First-principles data

r²SCAN predicts that LuAgSi in P-62m has a K0 of 102 GPa.